DFT results

Task: estimate the r²SCAN+rVV10 result for YAlSe3 (Pm, no. 6).
Answer: elastic stiffness C11 46.8 GPa, elastic stiffness C12 11.8 GPa, elastic stiffness C13 19.5 GPa, elastic stiffness C22 102 GPa, elastic stiffness C23 13.6 GPa and elastic stiffness C33 69.7 GPa